{"compound": "Mo2ReS5Te", "space_group": "Cm, #8", "method": "r²SCAN+D3(BJ)-ATM+SOC", "density of states within about 0.2 eV of the Fermi level [states/eV per atom]": 0.379}
{"compound": "ordered Ti5Ta0.5Nb0.5", "space_group": "C2/m, #12", "method": "vdW-DF2", "formation energy [eV per atom]": 0.07}